crystal & symmetry & method & result \\
\hline
La$_{3}$Sn & I4/mmm & r²SCAN & orbital-resolved DOS at E$_{F}$ for La 5d (eV⁻¹ per La atom) 1.06; orbital-resolved DOS at E$_{F}$ for La 4f (eV⁻¹ per La atom) 0.13; orbital-resolved DOS at E$_{F}$ for Sn 5s (eV⁻¹ per Sn atom) 0.025; orbital-resolved DOS at E$_{F}$ for Sn 5p (eV⁻¹ per Sn atom) 0.27 \\
MgZn3Sb3 & R-3 & r²SCAN & orbital-resolved DOS at E$_{F}$ for Zn 3d (eV⁻¹ per Zn atom) 0.016; orbital-resolved DOS at E$_{F}$ for Sb 5s (eV⁻¹ per Sb atom) 0.006; orbital-resolved DOS at E$_{F}$ for Sb 5p (eV⁻¹ per Sb atom) 0.59 \\
ScMgRhCu & F$\bar{4}$3m & r²SCAN & orbital-resolved DOS at E$_{F}$ for Sc 3d (eV⁻¹ per Sc atom) 0.93; orbital-resolved DOS at E$_{F}$ for Rh 4d (eV⁻¹ per Rh atom) 0.47; orbital-resolved DOS at E$_{F}$ for Cu 3d (eV⁻¹ per Cu atom) 0.087 \\
TbRu3B2 & No. 191 & r²SCAN & orbital-resolved DOS at E$_{F}$ for Tb 5d (eV⁻¹ per Tb atom) 0.15; orbital-resolved DOS at E$_{F}$ for Ru 4d (eV⁻¹ per Ru atom) 1.01; orbital-resolved DOS at E$_{F}$ for B 2p (eV⁻¹ per B atom) 0.13 \\
LaRuBN & P4/nmm & r²SCAN & orbital-resolved DOS at E$_{F}$ for La 5d (eV⁻¹ per La atom) 0.24; orbital-resolved DOS at E$_{F}$ for La 4f (eV⁻¹ per La atom) 0.037; orbital-resolved DOS at E$_{F}$ for Ru 4d (eV⁻¹ per Ru atom) 1.06; orbital-resolved DOS at E$_{F}$ for B 2p (eV⁻¹ per B atom) 0.18; orbital-resolved DOS at E$_{F}$ for N 2p (eV⁻¹ per N atom) 0.069 \\
Zr2Fe2Rh2GaAl & P-4m2 & r²SCAN & orbital-resolved DOS at E$_{F}$ for Zr 4d (eV⁻¹ per Zr atom) 0.25; orbital-resolved DOS at E$_{F}$ for Fe 3d (eV⁻¹ per Fe atom) 0.58; orbital-resolved DOS at E$_{F}$ for Rh 4d (eV⁻¹ per Rh atom) 0.29; orbital-resolved DOS at E$_{F}$ for Ga 4s (eV⁻¹ per Ga atom) 0.017; orbital-resolved DOS at E$_{F}$ for Ga 4p (eV⁻¹ per Ga atom) 0.18; orbital-resolved DOS at E$_{F}$ for Al 3p (eV⁻¹ per Al atom) 0.26 \\
Au2In3Al & P-4m2 & r²SCAN & orbital-resolved DOS at E$_{F}$ for Au 5d (eV⁻¹ per Au atom) 0.063; orbital-resolved DOS at E$_{F}$ for In 5s (eV⁻¹ per In atom) 0.082; orbital-resolved DOS at E$_{F}$ for In 5p (eV⁻¹ per In atom) 0.32; orbital-resolved DOS at E$_{F}$ for Al 3p (eV⁻¹ per Al atom) 0.31 \\
CaMgIr$_{4}$ & F$\bar{4}$3m & r²SCAN & orbital-resolved DOS at E$_{F}$ for Ca 3d (eV⁻¹ per Ca atom) 0.077; orbital-resolved DOS at E$_{F}$ for Ir 5d (eV⁻¹ per Ir atom) 0.74 \\
Sc$_{3}$PdGaAl$_{2}$Ge$_{2}$ & Amm2 & r²SCAN & orbital-resolved DOS at E$_{F}$ for Sc 3d (eV⁻¹ per Sc atom) 0.67; orbital-resolved DOS at E$_{F}$ for Pd 4d (eV⁻¹ per Pd atom) 0.24; orbital-resolved DOS at E$_{F}$ for Ga 4s (eV⁻¹ per Ga atom) 0.074; orbital-resolved DOS at E$_{F}$ for Ga 4p (eV⁻¹ per Ga atom) 0.24; orbital-resolved DOS at E$_{F}$ for Al 3p (eV⁻¹ per Al atom) 0.21; orbital-resolved DOS at E$_{F}$ for Ge 4s (eV⁻¹ per Ge atom) 0.029 \\
Hf2CN & R-3m & r²SCAN & orbital-resolved DOS at E$_{F}$ for Hf 5d (eV⁻¹ per Hf atom) 0.32; orbital-resolved DOS at E$_{F}$ for C 2p (eV⁻¹ per C atom) 0.094; orbital-resolved DOS at E$_{F}$ for N 2p (eV⁻¹ per N atom) 0.11 \\
Y2Cu2Bi & P4/mbm & r²SCAN & orbital-resolved DOS at E$_{F}$ for Y 4d (eV⁻¹ per Y atom) 0.64; orbital-resolved DOS at E$_{F}$ for Cu 3d (eV⁻¹ per Cu atom) 0.050; orbital-resolved DOS at E$_{F}$ for Bi 6s (eV⁻¹ per Bi atom) 0.015; orbital-resolved DOS at E$_{F}$ for Bi 6p (eV⁻¹ per Bi atom) 0.093 \\
Co2FeSe4 & Cm & r²SCAN & orbital-resolved DOS at E$_{F}$ for Co 3d (eV⁻¹ per Co atom) 0.41; orbital-resolved DOS at E$_{F}$ for Fe 3d (eV⁻¹ per Fe atom) 0.43; orbital-resolved DOS at E$_{F}$ for Se 4p (eV⁻¹ per Se atom) 0.28 \\